[PBEsol+DMFT] rhombohedral intermetallic MnRu₄Ga₃ [R3̄m] (remark: not the ground state): largest paramagnetic-state d-shell local moment at long times = 2.997 Bohr magnetons, max. d-shell μ_inst = 3.294 Bohr magnetons
[PBEsol+DMFT] tetragonal Cs₂RuClBr₅ [I4mm]: largest paramagnetic-state d-shell local moment at long times = 1.738 Bohr magnetons, max. d-shell μ_inst = 2.132 Bohr magnetons
[PBEsol+DMFT] Mn2As [P4/nmm], on the lattice of Mn2Sb: largest paramagnetic-state d-shell local moment at long times = 3.705 Bohr magnetons, max. d-shell μ_inst = 3.824 Bohr magnetons
[PBEsol+DMFT] tetragonal intermetallic Ti₄WCo₅ [P4/mmm]: largest paramagnetic-state d-shell local moment at long times = 0.351 Bohr magnetons, max. d-shell μ_inst = 1.625 Bohr magnetons, QP mass enhancement = 1.480